Calculations on Al2TiO5 in Pnnm with GGA-PBEsol yield an E_f of -3.05 eV atom⁻¹. Experimentally, Al2TiO5 (Cmcm) has a formation enthalpy of -2625.5 kJ/mol (298 K). Calculations on WCo2Al in Fm-3m with GGA-PBEsol yield an average volume per atom of 12.3 Å³ per atom. With SevenNet-l3i5 (machine-learned potential), we obtain for SrAu2GeS4 in I222 (remark: doubtful: it relaxed to a cell whose proportions differ from the given one's by over 8%; without LO-TO splitting) a highest Γ-point phonon frequency of 330 cm-1. With PET-OMat-S (machine-learned potential), we obtain for Mn2FeNi2CoAl2 in P-4m2 a C44 of 134.9 GPa, a νH of 0.293, a longitudinal sound velocity vl (polycrystalline) of 6.458 km s⁻¹, a transverse acoustic velocity vT in polycrystalline form of 3.494 km s⁻¹ and a θD from the mean sound velocity of 510.0 K.